Computed values

Formula, Case, Functional, Remark, "Free energy of activation ΔG_act (25 °C, max. rise from reactants or any prior minimum) [kJ/mol]"
aqueous cleavage of the Si-Si bond of SiH2(NH2)-SiH3 (a cluster model of silicon-rich nitride) by F⁻, "with 3 extra explicit water molecules and 1 M etchant, via an associative route other than the lowest route identified", LC-ωPBE-D3(BJ)/SMD//B3LYP-D4, "this method missed its lab check; rough, as a constrained structure stands in for a saddle", 90.0